{"compound": "2H-stacked MoSe2 (P63/mmc) in which chlorine substitutes for 1% of the selenium atoms (impurity density 3.2×10²⁰ cm⁻³)", "system": "bulk layered crystal, periodic array of neutral dopants, at the undoped r2SCAN+rVV10 lattice, site symmetry 3m, no spin-orbit coupling", "method": "r2SCAN on r2SCAN+rVV10 geometries", "remark": "the same calculation in HSE06 missed its lab check; another form is close in energy, and other methods may prefer it; the sampled k-points may miss some valleys", "conductivity effective mass of the undoped host with an equal electron concentration in jellium [m_0]": 0.636, "bare plasma energy of the jellium-doped host at the same electron density [eV]": 0.837}